DFT results

| compound | symmetry | case | method | remark | result | measured |
|---|---|---|---|---|---|---|
| Y2Pt4Ge3Si | P-4m2 | - | HSE12s | - | density of states within about 0.4 eV of the Fermi level 0.384 states/eV per atom | - |
| Mg3Zn8Ga | Cm | neutral Mg vacancy (next to 3 Ga, 1 Mg and 12 Zn), 36-atom cell | HSE12 | - | density of states within about 0.4 eV of the Fermi level 0.236 states/eV per atom | - |
| plutonium oxide PuO | R-3m, No. 166 | neutral V_{O} center, 28-atom host supercell | r2SCAN meta-GGA | doubtful | density of states within about 0.4 eV of the Fermi level 0.851 states/eV per atom | - |
| intermetallic RuPt2CuAl2 | P-4m2, No. 115 | - | r2SCAN meta-GGA | - | density of states within about 0.4 eV of the Fermi level 0.654 states/eV per atom | - |
| intermetallic Fe3Ga | Pm-3n, No. 223 | - | DFT (PBEsol) | - | density of states within about 0.4 eV of the Fermi level 0.734 states/eV per atom; spin polarisation near the Fermi level -5.25 %; largest spin moment on one atom 2.223 μB | Fe3Ga (Fm-3m): ordered moment 2.18 μB (for Fe, 298 K, site D) |
| CuGePS | R3m, No. 160 | - | rev-vdW-DF2 | - | density of states within about 0.4 eV of the Fermi level 0.146 states/eV per atom | - |
| TaW3S7Te | P3m1, No. 156 | Br_{S} center (site 4 of 7), on 1 of 28 sublattice sites | MS0 | - | density of states within about 0.4 eV of the Fermi level 0.279 states/eV per atom | - |
| intermetallic Sc3NiAu2 | P4/mmm, No. 123 | Cu_{Ni} center, on 1 of 4 sublattice sites | r2SCAN meta-GGA | - | density of states within about 0.4 eV of the Fermi level 0.704 states/eV per atom | - |